First-principles data

When the C primary knock-on atom (PKA) in SiC in P6$_{3}$mc (polytype 4H, site: one of the inequivalent positions, coordination: 4 Si, cell: 192 atoms at 0 K, recoil direction: [0.45 0.55 -1 0.12], angle to bonded-neighbor direction: 26°, impact parameter: 0.8 Å to C lying 3.0 Å ahead, recoil energy: 51.4 eV, one run) is calculated with HSE06 on r2SCAN geometries (remark: not checked against measurements), the stored defect energy after relaxation is 8.98 eV.